## LaCuS2 (P21/c), H interstitial
the study of a defect in HSE06 (on r²SCAN's structures) results
E_C − E_D (HSE06): 0.97 eV
defect acceptor ionization energy E_A − E_V calculated with HSE06: 1.23 eV
HSE06 depth of the defect's deepest level from the nearer band edge: 0.97 eV

## Sc3AlO6 (R-3)
DFT (r2SCAN) results
self-trapping energy of the hole polaron: 0.47 eV
separation between the STH level and the top of the valence band: 1.54 eV

## CdI (C2/m), (10-1) facet
r²SCAN+D4 results
surface energy per unit area: 0.12 J/m2

## 2H-tin(IV) sulfide, (0001) facet
DD-RSH-CAM, with the vacuum from r²SCAN+rVV10 results
E_vac − E_CBM (DD-RSH-CAM): 4.81 eV
DD-RSH-CAM ionization potential of the most stable surface: 7.31 eV
measured: SnS2 (P-3m1): electron affinity 4.2 eV, ionisation energy 6.44 eV (single crystal, 300 K, slight surface contamination, possible band bending, XPS)

## PaCu4Al8 (I4/mmm)
DFT (r2SCAN) results
density ρ: 5.93 g/cc
E_compound − E_competing phases: -6 meV atom⁻¹
cohesive energy: 4.17 eV per atom
density of states at the Fermi level: 0.47 per eV per atom

## NV⁻ center with one side and one back Sn atom in 3C-SiC containing 5.82% ¹³C and 1% ²⁹Si under (+1.2, +0.6, 0)% strain
r²SCAN hyperfine tensors in a cluster-correlation expansion (single nuclei) results
Ramsey dephasing time: 0.456 µs

## KRh2As2 (I4/mmm)
r²SCAN+rVV10 results
ΔE_f: -0.69 eV per atom

## Pd5Au2Bi (I4/mmm)
r²SCAN+rVV10 results
net spin moment: 0.00 μB/atom

## Mo5N6 (P63/mcm)
DFT (r2SCAN) results
density ρ: 8.16 g/cc
cohesive energy: 5.64 eV per atom
density of states at the Fermi level: 0.05 per eV per atom

## Sc2Mo3Ge4 (Pnma), H interstitial
DFT (r2SCAN) results
binding energy (BE) of one additional H atom: -0.27 eV
effective volume of one added hydrogen atom: 2.1 Å^3
ΔM_tot of the cell on adding one H atom: 0.00 μ_B

## Si: silicon with 3 Si removed, in charge state −2, structure e8e39d
PBEsol results
energy relative to the initial configuration: -1.34 eV

## Rb2PdTe2 (Immm)
r²SCAN+rVV10 results
density ρ: 5.12 g/cc
E_compound − E_competing phases: -31 meV atom⁻¹
cohesive energy: 3.16 eV per atom